Computed values

compound  symmetry  system  functional  lowest q = 0 optical phonon frequency ν$_{opt}$ (minus sign if imaginary) [1/cm]
IrRuZnGa  F-43m  -  PET-OMat-S (machine-learned potential)  113.5
V$_5$Pd$_2$  No. 139  -  PET-OMat-S (machine-learned potential)  69.69
LiMgSc$_8$Cd$_2$Zn$_4$  No. 10  -  PET-OMat-S (machine-learned potential)  48.27
CFN  I4mm  at 4 GPa  HSE06+D3  201.1
Zr$_4$CrCN$_4$  No. 107  -  SevenNet-l3i5 (machine-learned potential)  -132.6
LiAg$_2$SbSe$_4$  No. 82  -  PET-MAD-S 1.6 (machine-learned potential)  17.38
NiIn$_4$  No. 229  -  optB88-vdW  -36.55
CH$_3$SiNO  No. 62  under 2 GPa  r²SCAN+D3(BJ)  72.02